Simulation summary

Task: estimate the PBEsol on HSE06 geometries result for a Ti–B defect pair (TiMg–BMg) in magnesium oxide (MgO) (charge +2, spin 1/2, about C1 symmetry, nucleus: Mg with 6 O at 2.07 to 2.24 Å, 2.94 Å from the atom with the most spin).
Answer: e²qQ/h for ²⁵Mg 5.36 MHz and net unpaired spin inside the atomic Voronoi polyhedron 0.004 electrons